compound, space group, case, functional, remark, surface energy [J/m²], observed
(100) C49 hafnium disilicide surface, -, 3.7-Å-thick slab, r²SCAN, doubtful: it includes the strain energy of another functional's geometry, 2.0, -
(110) LiGe surface, I4_1/a, 3.5-Å-thick slab, PET-OMAD-S (machine-learned potential), -, 0.6, -
Na2S, Fm-3m, "(110) surface, 20.3 Å film", r²SCAN, doubtful: it includes the strain energy of another functional's geometry, 0.5, -
(001) MnP-type platinum silicide surface, -, 5.9-Å-thick slab, PBE, doubtful: it includes the strain energy of another functional's geometry, 1.4, -
(110) zinc-blende gallium(III) arsenide surface, F-43m, 4.1-Å-thick slab, rSCAN, doubtful: it includes the strain energy of another functional's geometry, 0.6, "surface energy 0.76 J/m² ((110) face, fracture surface energy)"
(111) L12 Ni3Pd surface, -, 4.2-Å-thick slab, MEAM (force field), -, 1.5, -
(11-20) PtCu2 surface, P-3m1, 6.7-Å-thick slab, PBE, -, 1.7, -
ZrN (zirconium mononitride), P6_3/mmc, "(10-10) facet, 11.0-Å-thick slab", PBEsol, -, 2.4, -
(001) TaW2Mo surface, C2/c, 9.0-Å-thick slab, PET-OMat-S (machine-learned potential), -, 2.9, -
(110) chalcopyrite copper indium diselenide surface, -, 8.2-Å-thick slab, rVV10, doubtful: it includes the strain energy of another functional's geometry, 0.5, -
(11-20) LuScSbBi surface, R3m, 8.6-Å-thick slab, PET-OMAD-S (machine-learned potential), -, 0.9, -
(110) cubic zinc telluride surface, -, 4.4-Å-thick slab, PBE, -, 0.2, "surface energy 0.56 J/m² ((110) face, fracture energy, fracture experiments)"
(010) ordered Mo0.75W0.25Si2 surface, Immm, 7.8-Å-thick slab, r2SCAN+rVV10, doubtful: it includes the strain energy of another functional's geometry, 2.8, -
(001) B1 sodium fluoride surface, -, 9.3-Å-thick slab, revPBE+D3(BJ), -, 0.6, -
rutile VO2, P42/mnm, "(100) surface, 6.8 Å film", PET-OMat-S (machine-learned potential), -, 1.0, -
anhydrite (calcium sulphate), Cmcm, "(001) facet, 7.0-Å-thick slab", PET-OMAD-S (machine-learned potential), -, 0.3, -